Simulation summary

orthorhombic nickel silicide NiSi (Pnma), MnP structure with b < a < c, strained uniaxially along the (001) normal, no lateral cell relaxation by DFT-PBEsol (remark: not checked against measurements; the structure may change to another form before the highest stress; not well converged with the k-mesh, so an early peak may not be real; in r2SCAN an instability sets in before the peak) => ideal strength in uniaxial strain (first peak of the true stress) 32.1 GPa, engineering tensile strain at the peak stress 34.3 %
CoAl (Pm-3m), in uniaxial strain normal to (110), lateral lattice held by DFT-r2SCAN (remark: not checked against measurements; run without spin, though a magnetic state lies lower at the highest stress; in r2SCAN an instability sets in before the peak) => ideal strength in uniaxial strain (first peak of the true stress) 39.7 GPa, engineering tensile strain at the peak stress 24 %, ratio of the ideal strength to the longitudinal modulus 0.099
cubic zirconium nitride ZrN (Fm-3m), uniaxial strain ⊥ (110), zero transverse strain by RPBE (remark: not checked against measurements; in r2SCAN an instability sets in before the peak) => ideal strength in uniaxial strain (first peak of the true stress) 43.4 GPa, engineering tensile strain at the peak stress 27 %